Simulation summary

Crystal & Space group & Case & Method & Result \\
\hline
Mn$_{3}$Ge & Pm$\bar{3}$n, no. 223 & +1% axial strain in the [001] direction & SevenNet-l3i5 (machine-learned potential) & total energy per atom referenced to zero strain 0.340 meV atom⁻¹; uniaxial stress (tension positive) 0.853 GPa \\
HfSi$_{2}$N$_{4}$ & I$\bar{4}$2d, no. 122 & using the GeSi$_{2}$N$_{4}$ cell parameters & r2SCAN0 & computed E$_{g}$ 5.09 eV \\